Computed values

When a (100) slab of NbFe4B2 (niobium iron boride) (space group Cmmm) (thickness t = 5.0 Å) is calculated with hybrid DFT (HSE06), the magnetic moment is 1.46 μB/atom. We ran DFT (r2SCAN) on a neutral Pt vacancy in Ca2PtPd3Al4 (space group P-4m2) (40-atom cell) and found that its mean outward shift of the defect site's first shell of neighbours is -0.253 Å and its largest shift of a host atom is 0.284 Å. When a (010) slab of Nb5V intermetallic (space group C2/m) (thickness t = 13.6 Å) is calculated with hybrid DFT (HSE06), the density of states within about 0.2 eV of the Fermi level is 1.093 states/eV per atom. When Er2RuAu3Sn2 (space group P-4m2) is calculated with PET-OMat-S (machine-learned potential), the shear modulus (Hill average) is 13.11 GPa, the Young's modulus (Hill average) is 37.29 GPa, the highest zone-centre vibration of the computed cell is 149.9 cm⁻¹, the Poisson's ratio (Hill average) is 0.422, the longitudinal speed of sound in a polycrystal is 2.778 km/s and the transverse speed of sound in a polycrystal is 1.020 km/s. We ran DFT (r2SCAN) on a (11-20) slab of RbKCd2As2 (rubidium potassium cadmium arsenide) (space group P-3m1) (thickness t = 4.5 Å) and found that its ionization potential is 2.86 eV. We ran DFT (PBEsol) on TiNb2Ru3 (space group P4/mmm) and found that its density of states within about 0.4 eV of the Fermi level is 0.895 states/eV per atom. When a (10-10)-cut slab of Sr2Ag6Sn intermetallic (thickness t ≈ 10 Å (ordered-cell indices), Li substitution at the outermost Ag sites) is calculated with hybrid DFT (HSE06), the work function is 2.35 eV. We ran SevenNet-l3i5 (machine-learned potential) on Si_Ge in ZnInGeN3 (space group P2_1) (sublattice concentration 1/6) and found that its substitution energy is -2.16 eV. When PbInGaO4 (lead indium gallium oxide) (space group Imma) is calculated with MACE-MPA-0+D3(BJ) (machine-learned potential), the bulk modulus is 110 GPa. We ran r2SCAN+rVV10 on Y5CS5(100) surface (space group C2/m) (thickness t = 11.5 Å) and found that its work function is 3.29 eV. We ran TM on Cu2ZnAsS4 (space group I-42m) and found that its density of states within about 0.4 eV of the Fermi level is 0.321 states/eV per atom. We ran DFT (r2SCAN) on C_P (next to 2 Co, 1 Fe and 1 P) in FeCoP4 (iron cobalt phosphide) (space group P2/m) (sublattice concentration 1/16) and found that its substitution energy is 3.12 eV. We ran DFT (r2SCAN) on a (001) slab of VNbO4 (vanadium niobium oxide) (space group P2/c) (thickness t = 5.0 Å) and found that its largest spin moment on one atom is 1.506 μB. We ran DFT (PBEsol) on Ni2AlSiGe2 (space group P1) and found that its volume is 13.8 Å³/atom. We ran PET-OMat-S (machine-learned potential) on Os substituting for Ru in RuFeIr6 (space group P4/mmm) (1 in 4) and found that its substitution energy is 0.11 eV. When InAl3As4 (indium aluminum arsenide) (space group Pmm2) is calculated with PET-OMat-S (machine-learned potential), the volume is 24.9 Å³/atom. We ran hybrid DFT (HSE06) on a neutral In vacancy (site 2 of 4) in In4Al2P5As (space group Cm) (48-atom cell) and found that its mean outward shift of the defect site's first shell of neighbours is 0.005 Å and its largest shift of a host atom is 0.408 Å. When a (001) slab of YNi4P2 (yttrium nickel phosphide) (space group P4_2/mnm) (thickness t = 8.9 Å) is calculated with DFT (r2SCAN), the density of states within about 0.2 eV of the Fermi level is 0.765 states/eV per atom. We ran DFT (r2SCAN) on a (010) slab of Ti2Nb2In intermetallic (space group C2/m) (thickness t = 11.1 Å) and found that its density of states within about 0.2 eV of the Fermi level is 1.202 states/eV per atom. We ran rVV10 on HfSnPtSe6 (hafnium tin platinum selenide) (space group Cm) and found that its computed band gap is 0.43 eV. When Mg_Bi (12-fold site) in In5Sn2Bi5 intermetallic (space group C2/m) (sublattice concentration 1/15) is calculated with BEEF-vdW, the density of states within about 0.4 eV of the Fermi level is 0.511 states/eV per atom. We ran DFT (PBEsol) on a (101)-cut slab of YAuBi2 intermetallic (thickness ≈ 8 Å, indexed as {112} in the underlying tetragonal cell, Sn substituted for the outermost Bi) and found that its work function is 4.37 eV. We ran DFT (PBEsol) on a (100) slab of Sr2NiH5 (strontium nickel hydride) (space group I4mm) (thickness t = 10.3 Å) and found that its density of states within about 0.2 eV of the Fermi level is 0.323 states/eV per atom. When As_S (site 5 of 7) in HfSn3S7Se (space group Cm) (sublattice concentration 1/14) is calculated with rVV10 (remark: doubtful: it relaxed to a cell whose proportions differ from the given one's by over 8%), the net spin moment of the cell is 0.999 μB and the largest spin moment on one atom is 0.338 μB.